Computed values

PBEsol on r2SCAN+rVV10 geometries run on SrHfO3 perovskite with 1 W on Hf sites and 1 strontium vacancy per 8 f.u., minimum-energy configuration among those sampled, fully optimized, P1 symmetry, a ≤ b ≤ c in pseudocubic notation (remark: not checked against measurements) finished: mean Born dynamical charge of tungsten in the a direction = 8.15 e, avg. W Born effective charge (BEC, bb component) = 7.97 e, mean W Born charge Z* parallel to the c axis = 7.91 e, mean Born dynamical charge of oxygen in the a direction = -2.78 e, avg. O Born effective charge (BEC, bb component) = -2.77 e, mean O Born charge Z* parallel to the c axis = -2.81 e